Calculated properties

Calculations on CoInAgCu2 (Cmcm) with r2SCAN (remark: doubtful: the cell and its end members may not have kept one structure) yield an enthalpy of mixing ΔH_mix from the I4/mmm end members CoAg₂Cu₂ and CoIn₂Cu₂ of -53.95 meV per atom.